Task: estimate the HSE06 result for a vanadium substitutional on chromium (next to 4 Cr and 4 Ti) in cubic TiCr2Mn in #216 (1 in 16).
Answer: mean density of states in a window of roughly ±0.4 eV centred on E_F 0.635 states/eV per atom

Task: estimate the WC result for the neutral zinc vacancy (next to 3 Cu and 5 Zn) in monoclinic La3Cu4Zn7 in #12 (28-atom cell).
Answer: mean density of states in a window of roughly ±0.4 eV centred on E_F 0.605 states/eV per atom

Task: estimate the r2SCAN result for monoclinic VPdAg in #15.
Answer: mean density of states in a window of roughly ±0.4 eV centred on E_F 0.781 states/eV per atom

Q: What does PBEsol give for KCd4As3 in R-3m?
A: The mean density of states in a window of roughly ±0.4 eV centred on E_F is 0.088 states/eV per atom.

Task: estimate the SOGGA result for a platinum substitutional on gold (10-fold site) in rhombohedral Au2CuSn in #160 (1 in 16).
Answer: mean density of states in a window of roughly ±0.4 eV centred on E_F 0.355 states/eV per atom

Q: What does HSE06 give for In substituting for Au (site 4 of 4) in Ca2Au8Sn in P-1 (1 in 24)?
A: The mean density of states in a window of roughly ±0.4 eV centred on E_F is 0.277 states/eV per atom.

Q: What does r2SCAN give for the neutral indium vacancy in tetragonal Ni2CuIn in #119 (32-atom cell) (remark: doubtful: the average over energy may be far from the value at the Fermi level itself, and can even change the other way)?
A: The mean density of states in a window of roughly ±0.4 eV centred on E_F is 0.897 states/eV per atom.

Q: What does vdW-DF3-opt2 give for neutral calcium on the palladium site in tetragonal Ca2PdIn in #123 (32-atom cell)?
A: The mean density of states in a window of roughly ±0.4 eV centred on E_F is 0.586 states/eV per atom.

Task: estimate the HSE06 result for a magnesium substitutional on zinc in tetragonal RhPt3Zn4 in #123 (1 in 16).
Answer: mean density of states in a window of roughly ±0.4 eV centred on E_F 0.165 states/eV per atom

Task: estimate the optB86b-vdW result for Co2VGe2 in I4/mmm.
Answer: mean density of states in a window of roughly ±0.4 eV centred on E_F 1.077 states/eV per atom, DOS spin polarization near E_F 28.58 % and max. atomic spin moment m_s 1.584 μB

Q: What does optB88-vdW give for tetragonal Ca2TiRh4As3 in #115?
A: The mean density of states in a window of roughly ±0.4 eV centred on E_F is 0.616 states/eV per atom.

Task: estimate the r2SCAN result for monoclinic Zr5TaRu8Ga2 in #10.
Answer: mean density of states in a window of roughly ±0.4 eV centred on E_F 0.279 states/eV per atom

Task: estimate the vdW-DF-C09 result for a cadmium substitutional on indium in tetragonal MgTiPdIn in #99 (1 in 8).
Answer: mean density of states in a window of roughly ±0.4 eV centred on E_F 0.795 states/eV per atom

Q: What does r2SCAN+rVV10 give for a neutral silicon interstitial in monoclinic Ge10SiC in #8 (36-atom cell)?
A: The mean density of states in a window of roughly ±0.4 eV centred on E_F is 0.059 states/eV per atom.

Q: What does PBEsol give for hexagonal Fe6Ga2B in #189?
A: The mean density of states in a window of roughly ±0.4 eV centred on E_F is 0.754 states/eV per atom, the DOS spin polarization near E_F is -32.30 %, the max. atomic spin moment m_s is 2.284 μB, the E_MCA (positive: easy axis, negative: easy plane) is -0.072 meV/atom, the uniaxial magnetocrystalline anisotropy constant K_u (positive for easy axis) is -1.053 MJ/m³ and the atomic orbital magnetic moment (most magnetic element) is 0.057 μB.

Task: estimate the r2SCAN+SOC result for orthorhombic Ca2Pd4Ge3Si in #21.
Answer: mean density of states in a window of roughly ±0.4 eV centred on E_F 0.430 states/eV per atom